{"compound": "ferroelectric orthorhombic hafnium oxide", "system": "Hf vacancy, spin-polarized, total moment 1 μB at charge state -3 and 0 μB at charge state -4, not the lowest-energy structure but a metastable one at charge state -4", "method": "DD-r2SCAN", "remark": "one charge is never the lowest (negative U); such barriers missed their lab check, and real ones can be far lower", "classical electron capture barrier at charge -3 from the configuration coordinate diagram [eV]": 1.33, "Marcus electron-capture barrier, q = -3 [eV]": 1.25, "Marcus barrier for hole capture in charge state -4 [eV]": 0.08}